With PBEsol+DMFT, we obtain for Co2NiGe3 (P4/mmm) a largest long-lived d-shell local moment in the paramagnetic state of 0.313 μB, a maximum instantaneous local moment of a d shell of 1.373 μB and a quasi-particle mass in units of the bare band mass of 1.470. Calculations on cubic Na3SbSe4 (I-43m) (at 3 GPa) with HSE06@PBE yield a computed minimum vertical band gap of 1.625 eV. With MN15, we obtain for Ba₂NiF₆ (P3̄m1) a computed band gap of 7.75 eV. With GGA-PBEsol, we obtain for AlAsO₄ (C222₁) ((001)-plane biaxial strain: -3%, cell clamped out of plane) a directional harmonic mean hole mass ⟨1/m_h*⟩⁻¹ of 2.565 m₀, an energy difference ΔE with respect to the unstrained lattice of 4.423 meV per atom and an average in-plane stress (σ_xx + σ_yy)/2 (tensile > 0) of -1.225 GPa. Calculations on Zr₃TaSe₈ (R3̄m) with rev-vdW-DF2 yield an average DOS within approximately ±0.4 eV of the Fermi level of 0.331 states/eV per atom. Measurements on unstrained Xe (solid, Fm-3m) find a band gap of 9.27 eV. Calculations on Xe (Im-3m) (+2.4% shear strain between [001] and [110]) with DSH yield a computed minimum vertical band gap of 10.26 eV. With BEEF-vdW, we obtain for Fe₄CoSi₂ (R3̄m) a magnetization M of 1.14 μB/atom. Calculations on LaFeSe₃ (Pnma) (antiferromagnetic order between adjacent (001) planes) with HSE yield a magnetization M of 0.00 μB/atom. Calculations on TiFeCoGe (F4̄3m) (with the lattice vectors of CrFeCoGe) with r²SCAN yield a mean nearest-neighbour distance of 2.457 angstrom and an average Ti-site bond length (8 nearest neighbors) of 2.457 angstrom. With r2SCAN+D3(BJ), we obtain for GePBr (P6₃mc) (2 GPa) a frequency of the lowest Γ-point optical mode (negative values denote imaginary frequencies) of -74.14 cm^-1. With HSE, we obtain for Mg2CoAl (P63/mmc) (remark: without LO-TO splitting) a highest phonon wavenumber at q = 0 (without LO–TO splitting) of 352 cm^-1. With HSE, we obtain for LaLuV₂O₈ (I4̄m2) ((100)-plane biaxial strain: -1.6%) a computed minimum vertical band gap of 4.558 eV.